Ta3Pt2Ni (P21/m) was studied in r²SCAN, where its energy of formation equals -0.44 eV/atom.

Within GGA-PBEsol, CaPb$_4$Se$_5$ (I4/m, No. 87) is found to have an energy of formation of -0.83 eV/atom.